Simulation summary

the reaction RuO3(OH)* + H* → RuO3* + H2O* on Al/Ru-terminated RuAl(110) was studied in rev-vdW-DF2 (remark: the saddle is only one stage's, and another may be higher; DFT didn't follow the whole path), where its Ru-O bond length in the transition state (breaking bond) equals 2.02 Å, its length of the forming O-H bond in the transition state equals 1.49 Å, its imaginary frequency of the transition state (magnitude, rigid slab) equals 951 cm-1, its Q_ads^TS (Bader, net) equals -3.03 e and its ZPE correction to the forward barrier equals -0.03 eV.